| formula | symmetry | case | method | surface formation energy [J/m2] |
|---|---|---|---|---|
| Al2 N1 P1 | P3m1 | (11-20) slab, 10.5 Å film | PET-OMat-S (machine-learned potential) | 0.21 |
| scheelite-type NaO4I | I41/a | (001) surface, 11.7 Å film | r²SCAN | 0.25 |
| Ag1 Ti1 | P4/nmm | (100) slab, 8.5 Å film | LDA | 1.99 |
| Rh1 Ru1 | C2/m | (001) slab, 18.5 Å film | PBE | 2.52 |